{"compound": "trigonal HfZr₂TaN₄", "space_group": "P3m1", "method": "PBE", "E_form [eV per atom]": -1.52}
{"compound": "La2Fe15Co2", "space_group": "R-3m", "method": "PBE", "E_form [eV per atom]": 0.07}
{"compound": "tetragonal MgSnO₂", "space_group": "P4mm", "method": "PBEsol", "remark": "doubtful: it includes the strain energy of another functional's geometry", "E_form [eV per atom]": -1.81}
{"compound": "rhombohedral Pt₃TeO₆", "space_group": "R3", "method": "PBE", "remark": "doubtful: it includes the strain energy of another functional's geometry", "E_form [eV per atom]": -0.14}
{"compound": "InGaAlP3", "space_group": "Imm2", "method": "r²SCAN", "remark": "doubtful: it includes the strain energy of another functional's geometry", "E_form [eV per atom]": -0.53}
{"compound": "AlB3As4", "space_group": "P-6m2", "method": "PBE+D3(BJ)", "E_form [eV per atom]": 0.73}
{"compound": "monoclinic Sn₄S₅TeSe₂", "space_group": "Cm", "method": "PET-MAD-S 1.6 (machine-learned potential)", "E_form [eV per atom]": -0.43}
{"compound": "ReB2-type RuB2", "space_group": "P63/mmc", "method": "PBE", "remark": "doubtful: it includes the strain energy of another functional's geometry", "E_form [eV per atom]": -0.29}
{"compound": "monoclinic Ti₂TaNbSe₈", "space_group": "C2/m", "method": "SevenNet-0 (machine-learned potential)", "E_form [eV per atom]": -0.84}
{"compound": "monoclinic In₃AlGaN₂Sb₃", "space_group": "Cm", "method": "LDA", "remark": "doubtful: it includes the strain energy of another functional's geometry", "E_form [eV per atom]": -0.13}
{"compound": "orthorhombic Ge₅S₃Se₂", "space_group": "Imm2", "method": "MACE-MPA-0 (machine-learned potential)", "E_form [eV per atom]": -0.21}
{"compound": "In2SeS", "space_group": "P63mc", "method": "PBEsol+D3", "E_form [eV per atom]": -0.59}
{"compound": "cubic VNiSi", "space_group": "F4̄3m", "method": "PBEsol", "E_form [eV per atom]": -0.36}
{"compound": "InGa4Sb5", "space_group": "Imm2", "method": "SevenNet-l3i5 (machine-learned potential)", "E_form [eV per atom]": -0.13}
{"compound": "HgSiS3", "system": "sheet", "method": "PBE", "remark": "doubtful: it includes the strain energy of another functional's geometry", "E_form [eV per atom]": -0.05}
{"compound": "monoclinic Pb₄Zn₄S₇Se", "space_group": "Cm", "method": "PBEsol", "E_form [eV per atom]": -0.59}
{"compound": "orthorhombic AlB₇P₈", "space_group": "Pmm2", "method": "rev-vdW-DF2", "E_form [eV per atom]": 0.14}
{"compound": "monoclinic W₂Nb₂Se₇Te", "space_group": "Pm", "method": "PBE+D3(BJ)", "E_form [eV per atom]": -0.64}
{"compound": "tetragonal In₅P₃Bi₂", "space_group": "I4̄m2", "method": "PBE", "E_form [eV per atom]": -0.07}
{"compound": "hexagonal ScFeGe", "space_group": "P6̄2m", "system": "spins ferromagnetic", "method": "PBEsol", "remark": "doubtful: it includes the strain energy of another functional's geometry", "E_form [eV per atom]": -0.60}
{"compound": "trigonal PdMoTe₄", "space_group": "P3̄m1", "method": "r²SCAN", "remark": "doubtful: it includes the strain energy of another functional's geometry", "E_form [eV per atom]": -0.14}
{"compound": "monoclinic HgGeO₃", "space_group": "C2/m", "method": "r2SCAN+rVV10", "remark": "doubtful: it includes the strain energy of another functional's geometry", "E_form [eV per atom]": -1.19}
{"compound": "hexagonal CdHgTe₂", "space_group": "P6̄m2", "system": "started as Amm2", "method": "PBE+D3(BJ)", "E_form [eV per atom]": -0.08}
{"compound": "rhombohedral In₂PAs", "space_group": "R3m", "method": "PW91", "remark": "doubtful: it includes the strain energy of another functional's geometry", "E_form [eV per atom]": -0.23}